Simulation summary

Crystal & System & Method & Remark & Result \\
\hline
monoclinic (P21/c) ZrO2 with Ge on 6.25% of the cation sites & clamped to the polar phase's (001) plane at -3% biaxial strain, in its own lowest orientation, one quasi-random Zr30Ge2O64 cell & DFT (LDA) & not checked against measurements & direction-averaged clamped-strain static permittivity 18.6; zero-frequency out-of-plane permittivity, strain-clamped, with the long axis along the film normal and an in-plane twofold axis 15.7; ε$_∞$ (mean) 5.30; lowest eigenvalue of the clamped static dielectric tensor 15.6; intermediate principal value of the clamped static dielectric tensor 19.4; largest principal static dielectric constant at fixed strain 20.8 \\
B1 MgO & silver replacing magnesium (Ag$_{Mg}$), charge state -1, free-carrier scattering neglected, defect concentration 1 × 10²⁰ cm⁻³ & r2SCAN + T-matrix and Boltzmann transport & this method missed its lab check on dopants that give free carriers; the defect's scattering is probably a little low & drop in κ$_{lat}$ at T = 300 K 26 %; defect-induced thermal resistivity at 300 K 6.6 m K/kW \\
amorphous InGaZnO$_4$ (quenching rate = 270 K/ps) with one O atom replaced by N & relative to half a molecule each of N$_2$ and O$_2$, electron chemical potential at the CBM, O site with original nearest neighbours Ga at 1.90, 2.04 Å and In at 2.12, 2.30 Å & DD-PBE0 & a learned potential made the glass; not checked against measurements, and a related check on crystals missed; one site in one model & E$_f$ (q = +1) 5.60 eV; E$_f$ (q = -1) 3.63 eV \\
bare (111) surface of cubic bixbyite Y$_2$O$_3$ & etch step HBr(g) → Br (on 3 Y) + H (on 1 O) (HBr splitting its H-Br bond, starting over Y and O), simulation box with 1.94 nm² in-plane area & HSE06-D3(BJ)//r2SCAN+rVV10 & not checked against measurements & product energy relative to the separated reactants -3.76 eV \\
single Cu adatom at a B-type step on Cu(111) with Co in every other edge site & - & transition-state theory on r2SCAN+rVV10 with PBEsol's prefactor & this method missed its lab check on barriers; the added element's arrangement is assumed; the prefactor is assumed, and may be tenfold off; only a scale, as the barrier is under 3 kT & step-edge exchange rate per path for adatom descent at 100 °C 1.7e+11 s⁻¹; step-edge exchange rate per path for adatom descent at 250 °C 3.5e+11 s⁻¹; step-edge exchange rate per path for adatom descent at 400 °C 5.2e+11 s⁻¹ \\
amorphous Si$_3$N$_4$, surface groups: 4.3 NH$_2$/nm² + 4.3 NH/nm² & reaction NH2* + PhSH → SPh* + NH3 (PhSH = benzenethiol), 1.16 nm² of surface per supercell & HSE06-D3(BJ)//r2SCAN+rVV10 & not checked against measurements; its edge-sharing tetrahedra may be unusually reactive; one patch of a glass that a learned potential made; the slab has a lower form & ΔE$_{rxn}$ (separated reactants → adsorbed products) -0.52 eV; reaction energy including product desorption, relative to the separated reactants -0.36 eV; byproduct desorption energy, E$_{des}$ 0.16 eV \\
zircon (ZrSiO$_4$) & arsenic replacing silicon (As$_{Si}$) & DFT-HSE06 & - & d$_{NN}$(As–O) at q = +1 1.66 Å; Δr(As) from the lattice site, q = +1 0.00 Å; d$_{NN}$(As–O) at q = -1 1.81 Å; Δr(As) from the lattice site, q = -1 0.40 Å \\
single Rh adatom on bare Ti-terminated TiN(111) & before reaction with the surface & RPBE & the same calculation in r2SCAN+rVV10 missed its lab check; the program warned about an electronic state; the slab's magnetism may be an artefact & adsorption energy relative to the isolated gas-phase atom (positive = exothermic) 5.75 eV \\